DFT results

Pt₂PdSn₆ (No. 164) was studied in PET-OMat-S (machine-learned potential) (remark: without LO-TO splitting), where its highest phonon wavenumber at q = 0 (without LO–TO splitting) equals 139 cm-1.

Within DFT-LDA, Co₃NiAl₄ (No. 123) is found to have an electronic DOS in a window of about ±0.4 eV centered on the Fermi energy of 0.504 states/eV per atom and a maximum atom-resolved spin moment of 0.000 μ_B.

Within r²SCAN, a (100)-oriented surface of IrPtNi₂Al₄ (No. 107) (10.1 Å slab) is found to have an average nearest-neighbor distance of 2.494 Å, a vertical distance between the film's topmost and bottommost nuclei of 8.399 Å and a min. internuclear distance of 2.374 Å.

A (110)-oriented surface of Y₈FeGa₂ (No. 12) (9.5 Å slab) was studied in HSE03 (remark: doubtful: it includes the strain energy of another functional's geometry), where its specific surface energy equals 1.02 J/m^2.

Pb at the Ga position (site 2 of 3) in ScIn₂Ga₃N₆ (No. 156) (8.33% Pb-doped) was studied in HSE, where its calculated occupied-unoccupied gap equals 0.000 eV.

Within r²SCAN, wolframite-type ScNbO4 (P2/c) is found to have an a-axis lattice constant of 4.828 Å, a b of 5.694 Å and a c lattice constant of 5.101 Å.

Within r²SCAN+SOC, a (101̄1)-oriented surface of Zn₂InSb₂ (No. 164) (13.4 Å slab) is found to have a calculated band gap of 0.00 eV.

Within HSE, a neutral vacancy on the Au sublattice (site 7 of 7) in SrPtAu₁₁ (No. 2) (26 atoms/cell) is found to have an electronic DOS in a window of about ±0.4 eV centered on the Fermi energy of 0.231 states/eV per atom.

Within HSE, Ta at the Zn position in hexagonal ZnTe (No. 186) (1 of 18 replaced) is found to have a net magnetic moment of the simulation cell (spin only) of 3 μ_B and a maximum atom-resolved spin moment of 1.689 μ_B.

The (001) surface of MoCo5Pt6 (Immm) (5.7 Å film) was studied in PET-OMat-S (machine-learned potential), where its specific surface energy equals 2.19 J/m^2.

A (112̄0)-oriented surface of LaRh₂CoGa₄ (No. 166) (10.4 Å slab) was studied in r²SCAN, where its electron work function equals 4.07 eV.

A two-dimensional crystal of ordered MoS₀.₅Te₁.₅ (No. 12) (4L) was studied in r²SCAN+rVV10, where its average nearest-neighbor distance equals 2.563 Å, its distance between the outermost atomic planes equals 24.65 Å and its average layer-to-layer distance equals 6.995 Å.